Task: estimate the r2SCAN meta-GGA result for the (112) BaCu<sub>2</sub>Zn<sub>9</sub> surface (I4<sub>1</sub>/amd, No. 141).
Answer: surface energy σ 1.08 J m-2

Q: What does r2SCAN meta-GGA give for Ta<sub>2</sub>P (P6<sub>3</sub>/mmc, No. 194)?
A: The heat of formation is -0.46 eV per atom.

Task: estimate the Boltzmann equation in r2SCAN+rVV10 result for AlWSi<sub>2</sub>ON<sub>4</sub>F (R3m, No. 160) (temperature: 300).
Answer: κ<sub>l</sub>,avg (300 K, phonon BTE, r2SCAN) 39.35 W/mK, mean phonon Γ/ω at 300 K (r2SCAN BTE) 8.00 % and off-diagonal fraction κ<sub>OD</sub>/κ<sub>L</sub> at 300 K (BTE, r2SCAN) 0.89 %

Task: estimate the HSE06 hybrid DFT result for Ca<sub>2</sub>Hf<sub>5</sub>O<sub>12</sub> (P1, No. 1).
Answer: calculated direct band gap 6.36 eV, bandgap calculated with spin–orbit coupling (SOC) 6.25 eV, density 8.19 g cm⁻³ and E<sub>hull</sub> (compound itself excluded from the hull) 18 meV per atom